DFT results

bismuth indium selenide Bi₃In₃Se₈ in #166; r²SCAN+rVV10; theoretical band gap 0.0 eV